{"compound": "Hf4BN3", "space_group": "Cmcm", "method": "r²SCAN", "shear modulus [GPa]": 164, "Young's modulus [GPa]": 406}
{"compound": "HfPS", "space_group": "Immm", "method": "r2SCAN+rVV10", "shear modulus [GPa]": 87, "Young's modulus [GPa]": 213}
{"compound": "plutonium cobalt boride PuCo₂B₂", "space_group": "I4/mmm", "method": "GGA-PBEsol", "shear modulus [GPa]": 111, "Young's modulus [GPa]": 265}
{"compound": "erbium copper germanide ErCuGe", "space_group": "P6₃mc", "method": "r²SCAN", "shear modulus [GPa]": 64, "Young's modulus [GPa]": 158}
{"compound": "HgNi2Se3", "space_group": "P-3m1", "method": "r2SCAN+rVV10", "shear modulus [GPa]": 27, "Young's modulus [GPa]": 72}
{"compound": "vanadium antimonide V₃Sb₄", "space_group": "C2/m", "method": "r2SCAN+rVV10", "shear modulus [GPa]": 50, "Young's modulus [GPa]": 121}
{"compound": "AcPt₃ intermetallic", "space_group": "Pm3̄m", "method": "r²SCAN", "shear modulus [GPa]": 41, "Young's modulus [GPa]": 113}
{"compound": "TlMoF4", "space_group": "C2/c", "method": "r2SCAN+U", "shear modulus [GPa]": 16, "Young's modulus [GPa]": 41}
{"compound": "yttrium gallium nitride YGa₇N₈", "space_group": "Cm", "method": "r²SCAN", "shear modulus [GPa]": 82, "Young's modulus [GPa]": 213}
{"compound": "manganese zirconium oxide MnZr₇O₁₆", "space_group": "P1", "method": "r²SCAN", "shear modulus [GPa]": 89, "Young's modulus [GPa]": 235}
{"compound": "Bi3ZrGe6O18", "space_group": "P3", "method": "r²SCAN", "shear modulus [GPa]": 31, "Young's modulus [GPa]": 79}
{"compound": "magnesium beryllium tin phosphide MgBeSn₂P₄", "space_group": "I4̄", "method": "r2SCAN+rVV10", "shear modulus [GPa]": 39, "Young's modulus [GPa]": 99}
{"compound": "LaIr2Ga3", "space_group": "Cmcm", "method": "r²SCAN", "shear modulus [GPa]": 49, "Young's modulus [GPa]": 131}
{"compound": "Sc6Rh7Al16", "space_group": "Fm-3m", "method": "r²SCAN", "shear modulus [GPa]": 77, "Young's modulus [GPa]": 194}
{"compound": "Fe₇Ni₃ intermetallic", "space_group": "C2/m", "method": "r²SCAN", "shear modulus [GPa]": 69, "Young's modulus [GPa]": 183}
{"compound": "SrBi5O9", "space_group": "P1", "method": "r2SCAN+rVV10", "shear modulus [GPa]": 23, "Young's modulus [GPa]": 61}
{"compound": "Ge2 O7 Pb2 Rb2", "space_group": "P3̄m1", "method": "r2SCAN+rVV10", "shear modulus [GPa]": 27, "Young's modulus [GPa]": 68}
{"compound": "luzonite Ga₃AlAs₄", "method": "r²SCAN", "shear modulus [GPa]": 47, "Young's modulus [GPa]": 116}
{"compound": "RuIr8As23", "space_group": "Pm", "method": "r²SCAN", "shear modulus [GPa]": 88, "Young's modulus [GPa]": 219}
{"compound": "Mg3Al14O24", "space_group": "Cm", "method": "r2SCAN+rVV10", "shear modulus [GPa]": 111, "Young's modulus [GPa]": 281}
{"compound": "CaZr2Ir2", "space_group": "P4/mbm", "method": "r²SCAN", "shear modulus [GPa]": 39, "Young's modulus [GPa]": 107}
{"compound": "Ti₄MnBi₂ intermetallic", "space_group": "I4/mcm", "method": "r²SCAN", "shear modulus [GPa]": 54, "Young's modulus [GPa]": 133}
{"compound": "As2 Ba2 O11 Te1 Zn2", "space_group": "P2₁/c", "method": "r²SCAN", "shear modulus [GPa]": 23, "Young's modulus [GPa]": 59}
{"compound": "barium indium rhodium fluoride Ba₈InRh₇F₄₀", "space_group": "P1̄", "method": "r²SCAN", "shear modulus [GPa]": 28, "Young's modulus [GPa]": 72}